Calculations on C12H12CoS in C2 with r2SCAN+rVV10 yield an average Bader volume per Co atom of 11.6 Å^3, an average Bader volume per C atom of 11.0 Å^3, an average Bader volume per H atom of 6.7 Å^3 and an average Bader volume per S atom of 22.6 Å^3.
With r2SCAN meta-GGA, we obtain for tetragonal Bi2RuO6 in P4_2/mnm an average Bader volume per Bi atom of 16.3 Å^3, an average Bader volume per Ru atom of 10.2 Å^3 and an average Bader volume per O atom of 13.6 Å^3.
With r2SCAN meta-GGA, we obtain for tetragonal HfTaSb in I4/mmm an average Bader volume per Hf atom of 16.3 Å^3, an average Bader volume per Ta atom of 17.9 Å^3 and an average Bader volume per Sb atom of 28.1 Å^3.
With r2SCAN meta-GGA, we obtain for ZnIn2 in Fm-3m an average Bader volume per Zn atom of 18.5 Å^3 and an average Bader volume per In atom of 25.8 Å^3.
With r2SCAN meta-GGA, we obtain for Y5In2Si in Pbam an average Bader volume per Y atom of 19.4 Å^3, an average Bader volume per In atom of 42.3 Å^3 and an average Bader volume per Si atom of 38.6 Å^3.
Calculations on trigonal MgTa3Fe8 in P3m1 with r2SCAN meta-GGA yield an average Bader volume per Mg atom of 5.2 Å^3, an average Bader volume per Ta atom of 15.9 Å^3 and an average Bader volume per Fe atom of 13.5 Å^3.
Calculations on CaAgInF6 in P42nm with r2SCAN meta-GGA yield an average Bader volume per Ag atom of 20.4 Å^3, an average Bader volume per Ca atom of 12.1 Å^3, an average Bader volume per In atom of 11.3 Å^3 and an average Bader volume per F atom of 16.4 Å^3.
Calculations on Ac2Zr2O7 in Fd-3m with r2SCAN meta-GGA yield an average Bader volume per Ac atom of 21.1 Å^3, an average Bader volume per Zr atom of 10.3 Å^3 and an average Bader volume per O atom of 14.9 Å^3.
With r2SCAN meta-GGA, we obtain for monoclinic Na4ScIn3Si8O24 in C2 an average Bader volume per Na atom of 8.3 Å^3, an average Bader volume per Sc atom of 8.3 Å^3, an average Bader volume per In atom of 11.2 Å^3, an average Bader volume per Si atom of 2.8 Å^3 and an average Bader volume per O atom of 15.3 Å^3.
With r2SCAN+U, we obtain for monoclinic Ag2CuMgF6 in P2_1/c an average Bader volume per Ag atom of 17.7 Å^3, an average Bader volume per Cu atom of 8.4 Å^3, an average Bader volume per Mg atom of 4.4 Å^3 and an average Bader volume per F atom of 12.1 Å^3.
Calculations on monoclinic TlBiHg2Br4 in Cm with r2SCAN+rVV10 yield an average Bader volume per Tl atom of 31.7 Å^3, an average Bader volume per Bi atom of 22.4 Å^3, an average Bader volume per Hg atom of 32.7 Å^3 and an average Bader volume per Br atom of 36.2 Å^3.
Calculations on monoclinic Ni2Cu5Zn2 in Cm with r2SCAN meta-GGA yield an average Bader volume per Ni atom of 11.8 Å^3, an average Bader volume per Cu atom of 11.6 Å^3 and an average Bader volume per Zn atom of 11.2 Å^3.
With r2SCAN meta-GGA, we obtain for Cr6AlSn in R-3 an average Bader volume per Cr atom of 14.6 Å^3, an average Bader volume per Al atom of 15.0 Å^3 and an average Bader volume per Sn atom of 22.9 Å^3.
With r2SCAN meta-GGA, we obtain for trigonal RbAg3Cd(CN)6 in P312 an average Bader volume per Rb atom of 27.7 Å^3, an average Bader volume per Ag atom of 25.9 Å^3, an average Bader volume per Cd atom of 14.9 Å^3, an average Bader volume per C atom of 14.1 Å^3 and an average Bader volume per N atom of 21.3 Å^3.
Calculations on NaLi2CeBi2 in P-3m1 with r2SCAN+rVV10 yield an average Bader volume per Na atom of 9.8 Å^3, an average Bader volume per Li atom of 4.1 Å^3, an average Bader volume per Ce atom of 24.8 Å^3 and an average Bader volume per Bi atom of 54.4 Å^3.
With r2SCAN meta-GGA, we obtain for triclinic TbMoO4Br in P-1 an average Bader volume per Tb atom of 14.3 Å^3, an average Bader volume per Mo atom of 10.7 Å^3, an average Bader volume per O atom of 15.8 Å^3 and an average Bader volume per Br atom of 35.4 Å^3.
Calculations on tetragonal SrAl8 in I4/mmm with r2SCAN meta-GGA yield an average Bader volume per Sr atom of 17.8 Å^3 and an average Bader volume per Al atom of 19.3 Å^3.
Calculations on monoclinic Ba3Ag4Al2 in C2/m with r2SCAN meta-GGA yield an average Bader volume per Ba atom of 29.8 Å^3, an average Bader volume per Ag atom of 33.3 Å^3 and an average Bader volume per Al atom of 20.9 Å^3.
With r2SCAN meta-GGA, we obtain for hP16-tungsten triboride in P6_3/mmc an average Bader volume per W atom of 11.9 Å^3 and an average Bader volume per B atom of 8.2 Å^3.
With r2SCAN+rVV10, we obtain for CsSb2 in C2/m an average Bader volume per Cs atom of 41.4 Å^3 and an average Bader volume per Sb atom of 43.8 Å^3.
With r2SCAN+rVV10, we obtain for orthorhombic Cu3SbTe4 in Pmn2_1 an average Bader volume per Cu atom of 16.7 Å^3, an average Bader volume per Sb atom of 29.5 Å^3 and an average Bader volume per Te atom of 34.8 Å^3.
With r2SCAN meta-GGA, we obtain for PtAl4B in I41/amd an average Bader volume per Pt atom of 39.1 Å^3, an average Bader volume per Al atom of 6.6 Å^3 and an average Bader volume per B atom of 25.4 Å^3.
Calculations on elpasolite Cs2NaLaF6 with r2SCAN meta-GGA yield an average Bader volume per Cs atom of 34.5 Å^3, an average Bader volume per Na atom of 8.1 Å^3, an average Bader volume per La atom of 18.2 Å^3 and an average Bader volume per F atom of 17.1 Å^3.
Calculations on TiNbNi2Si4 in P4mm with r2SCAN meta-GGA yield an average Bader volume per Ti atom of 9.8 Å^3, an average Bader volume per Nb atom of 13.8 Å^3, an average Bader volume per Ni atom of 11.8 Å^3 and an average Bader volume per Si atom of 15.3 Å^3.
Calculations on tetragonal SrGa2Al2 in I4/mmm with r2SCAN meta-GGA yield an average Bader volume per Sr atom of 19.7 Å^3, an average Bader volume per Ga atom of 26.8 Å^3 and an average Bader volume per Al atom of 17.7 Å^3.
With r2SCAN+rVV10, we obtain for CuScTe2 in P3m1 an average Bader volume per Cu atom of 15.8 Å^3, an average Bader volume per Sc atom of 12.0 Å^3 and an average Bader volume per Te atom of 37.3 Å^3.
With r2SCAN meta-GGA, we obtain for monoclinic HgPdF4 in P2_1/c an average Bader volume per Hg atom of 17.8 Å^3, an average Bader volume per Pd atom of 14.7 Å^3 and an average Bader volume per F atom of 12.8 Å^3.
With r2SCAN+rVV10, we obtain for β-cesium lead bromide an average Bader volume per Cs atom of 42.4 Å^3, an average Bader volume per Pb atom of 24.4 Å^3 and an average Bader volume per Br atom of 42.8 Å^3.
With r2SCAN meta-GGA, we obtain for tetragonal Sr2Pt4ZnSb3 in P-4m2 an average Bader volume per Sr atom of 18.8 Å^3, an average Bader volume per Pt atom of 25.8 Å^3, an average Bader volume per Zn atom of 15.1 Å^3 and an average Bader volume per Sb atom of 22.5 Å^3.
Calculations on monoclinic In5Sn2Bi5 in C2/m with r2SCAN+rVV10 yield an average Bader volume per In atom of 26.3 Å^3, an average Bader volume per Sn atom of 27.8 Å^3 and an average Bader volume per Bi atom of 31.8 Å^3.
Calculations on tetragonal LaCu2In2 in I4/mmm with r2SCAN meta-GGA yield an average Bader volume per La atom of 23.5 Å^3, an average Bader volume per Cu atom of 18.7 Å^3 and an average Bader volume per In atom of 22.9 Å^3.
With r2SCAN meta-GGA, we obtain for TiNi14Zn in P4/mmm an average Bader volume per Ti atom of 8.8 Å^3, an average Bader volume per Ni atom of 11.1 Å^3 and an average Bader volume per Zn atom of 10.4 Å^3.